Simulation summary

| Crystal | Symmetry | Case | Functional | Ionization energy [eV] |
|---|---|---|---|---|
| Sr2In2O5 (100) | C2/m, no. 12 | O-terminated, with SrO beneath, from the bulk band edges | r²SCAN | 4.29 |